| Crystal | Symmetry | Case | Method | Remark | Result |
|---|---|---|---|---|---|
| CoSbAsO6 | P-31c | - | r2SCAN+U | - | Co root mean square displacement (1D RMSD) at 0 K 0.042 Å; Sb root mean square displacement (1D RMSD) at 0 K 0.029 Å; As root mean square displacement (1D RMSD) at 0 K 0.032 Å; O root mean square displacement (1D RMSD) at 0 K 0.051 Å |
| Ba2PCl | R-3m | hole transport | HSE06 with spin–orbit coupling | - | maximum PF/τ at 300 K 19 ×10¹⁰ W/(m K² s); maximum PF/τ at 600 K 21 ×10¹⁰ W/(m K² s); maximum PF/τ at 900 K 23 ×10¹⁰ W/(m K² s) |
| tin monoxide | Pmn21 | - | r²SCAN | - | fixed-lattice dE_VBM/dT at 300 K 0.26 meV/K; zero-point shift ΔE_VBM without lattice expansion 76 meV; VB edge energy shift ΔE_v at 300 K excluding lattice expansion 136 meV |
| Pr3Si2O7Cl3 | P21 | - | r²SCAN | signs depend on the cell's orientation | piezoelectric strain coefficient d14 -3.9 pC/N; piezoelectric strain coefficient d16 -2.3 pC/N; piezoelectric strain coefficient d21 1.3 pC/N; piezoelectric strain coefficient d22 -4.5 pC/N; piezoelectric strain coefficient d23 -0.9 pC/N; piezoelectric strain coefficient d25 -3.7 pC/N |